Calculated properties

formula & system & method & remark & vertical ionization energy [eV] & adiabatic ionization energy [eV] & vertical electron affinity [eV] & adiabatic electron affinity [eV] & anion vertical detachment energy [eV] \\
\hline
gaseous ZnCp & name: (cyclopentadienyl)zinc & PBE0-D3(BJ)//ωB97X-D3(BJ) & not checked against measurements & 7.90 & 7.55 & 1.13 & 1.78 & 2.61 \\